{"compound": "Co2Ge5Mn3", "space_group": "P21/m, #11", "method": "r2SCAN", "volume per atom [Å^3/atom]": 16.0}
{"compound": "Ge5Te3", "space_group": "R-3m", "method": "r2SCAN+rVV10", "net magnetization [μB per atom]": 0.00}
{"compound": "NiO6W2", "space_group": "C2/m, #12", "method": "r2SCAN+U", "crystal density [g/cc]": 8.19, "formation energy with respect to competing phases [meV atom⁻¹]": 55}
{"compound": "AlH4Na", "space_group": "Imma, #74", "method": "r2SCAN", "bulk modulus B [GPa]": 14}
{"compound": "(2 1 1)-oriented PbPtSe surface", "space_group": "P213, #198", "method": "r2SCAN", "surface formation energy [J/m^2]": 0.74}
{"compound": "B3O6Y", "space_group": "C2/c, #15", "method": "r2SCAN+rVV10", "volume per atom [Å^3/atom]": 9.5}
{"compound": "GeSb2Se5", "space_group": "P21/m, #11", "system": "no spin", "method": "r2SCAN+rVV10", "volume per atom [Å^3/atom]": 28.3}
{"compound": "As8Ca4Fe8KLi2P4", "space_group": "C2/m, #12", "method": "r2SCAN", "crystal density [g/cc]": 4.55, "formation energy with respect to competing phases [meV atom⁻¹]": 46, "E_coh [eV atom⁻¹]": 3.84, "total DOS at the Fermi energy [per eV per atom]": 0.28}
{"compound": "Ru3Sr5", "space_group": "I4/mcm, #140", "method": "r2SCAN", "E_form [eV atom⁻¹]": 0.42}
{"compound": "AsFe2O5", "space_group": "P21/c, #14", "method": "r2SCAN+U", "crystal density [g/cc]": 4.16, "formation energy with respect to competing phases [meV atom⁻¹]": 33}
{"compound": "Au3Se4Ta", "space_group": "P-43m, #215", "method": "r2SCAN+rVV10", "crystal density [g/cc]": 8.31, "formation energy with respect to competing phases [meV atom⁻¹]": 112, "E_coh [eV atom⁻¹]": 4.11}
{"compound": "MnFe4N5", "space_group": "I-4", "method": "r2SCAN", "bulk modulus B [GPa]": 160}
{"compound": "NiP2Se7", "space_group": "P-1, #2", "method": "r2SCAN+rVV10", "net magnetization [μB per atom]": 0.00}
{"compound": "Au3Cs4CuGe4S16", "space_group": "Cmmm, #65", "method": "r2SCAN", "bulk modulus B [GPa]": 13}
{"compound": "F8NbRh", "space_group": "P2221, #17", "method": "r2SCAN+rVV10", "crystal density [g/cc]": 4.70, "formation energy with respect to competing phases [meV atom⁻¹]": 13, "E_coh [eV atom⁻¹]": 4.71}
{"compound": "P4Y3Zr", "space_group": "R-3m, #166", "method": "r2SCAN", "crystal density [g/cc]": 4.63, "formation energy with respect to competing phases [meV atom⁻¹]": 9, "E_coh [eV atom⁻¹]": 5.73, "total DOS at the Fermi energy [per eV per atom]": 0.20}